Simulation summary

With HSE06+D3(BJ), we obtain for a nanosheet of Nb₂WS₄Se₂ [No. 8] (thickness 1 layer) a calculated E_gap of 0.00 eV. Calculations on the (11-20) surface of Ir7Rh2 [P-31m] (9.4 Å film) with TM yield an electron work function of 5.24 eV. Calculations on Mg₂SnSiN₄ [No. 121] with DFT-PBEsol yield a ΔHf of -0.79 eV per atom. With DFT-HSE06, we obtain for TaPt₉Ga₂ intermetallic [No. 123] a density of states N(E) averaged over approximately EF ± 0.4 eV of 0.331 states/eV per atom. Calculations on Sc₅SiTe₄(100) [No. 87] (t_film = 13.6 Å) with HSE12s yield a calculated E_gap of 0.00 eV. With DFT-r2SCAN, we obtain for the (010) facet of rubidium lithium cadmium sulfide RbLiCdS₂ [No. 12] (t_film = 4.2 Å) a conduction band minimum below the vacuum level of 2.14 eV. With DFT (LDA), we obtain for the (010) surface of KCNS [Pbcm] (9.9 Å film) a VBM depth below vacuum of 6.17 eV. Calculations on a neutral O vacancy defect (site 5 of 5) in vanadium oxide V₂O₅ [No. 9] (28-atom host supercell) with PBEsol+DMFT yield a largest local d moment surviving at long times in the paramagnet of 0.850 Bohr magnetons and a largest instantaneous d-shell magnetic moment of 1.607 Bohr magnetons. Calculations on a neutral P vacancy defect (site 2 of 3) in In₆NP₃As₂ [No. 8] (pure-element reservoirs, 36-atom supercell) with DFT-r2SCAN (remark: doubtful) yield a formation enthalpy of 2.12 eV. Calculations on substitutional La on the Ba site in Ba₂MgGa₇ intermetallic [No. 115] (x_La = 25%) with DFT-HSE06 (remark: doubtful) yield a density of states N(E) averaged over approximately EF ± 0.4 eV of 0.256 states/eV per atom. Calculations on the (001) facet of Rh₂ZnIn₅ intermetallic [No. 84] (t_film = 3.6 Å) with vdW-DF3-opt2 (remark: doubtful: it includes the strain energy of another functional's geometry) yield an E_surf of 1.23 J m⁻². With vdW-DF-cx, we obtain for substitutional As on the Se site in ordered Mg₀.₂₅Cd₀.₇₅Se [No. 215] (1 in every 16 substituted) (remark: doubtful: it includes the strain energy of another functional's geometry) a ΔE_sub of 2.33 eV. With r2SCAN+rVV10, we obtain for substitutional Sr on the K site in beta-KP₂SbSe₆ (1 in every 4 substituted) a total spin moment per cell of 1 Bohr magnetons and a largest local magnetic moment (spin contribution) of 0.319 Bohr magnetons. Calculations on the (100) facet of TaRh₂Al intermetallic [No. 139] (t_film = 6.1 Å) with DFT-HSE06 (remark: doubtful: it includes the strain energy of another functional's geometry) yield an E_surf of 2.63 J m⁻². Calculations on substitutional I on the Te site in ordered ScTe₀.₅Se₀.₅ [No. 194] (1 in every 8 substituted) with SevenNet-0 (machine-learned potential) yield a ΔE_sub of 0.97 eV. With DFT-HSE06, we obtain for the (001) facet of lanthanum iridium boride LaIr₄B₄ [No. 86] (t_film = 4.0 Å) (remark: doubtful: it includes the strain energy of another functional's geometry) an E_surf of 2.12 J m⁻².